Calculated properties

* MnPd2Li (space group Fm-3m, cubic): TM volume 13.7 A^3/atom
* TiOBr (space group Pmmn, orthorhombic): rVV10 DOS within ~0.2 eV of E_F 0.604 states/eV per atom
* MgZn6S7 (space group R3m, rhombohedral): PBEsol lowest photon energy hν with α ≥ 10 μm⁻¹ 3.544 eV, reflectance at 589 nm 21.55 %, index of refraction at 589 nm 2.733, extinction coefficient at 589 nm 0.011, index of refraction at 193 nm 2.244, extinction coefficient at 193 nm 2.276
* In2B3N3P2 (space group I-4m2, tetragonal): vdW-DF-cx DOS within ~0.2 eV of E_F 0.293 states/eV per atom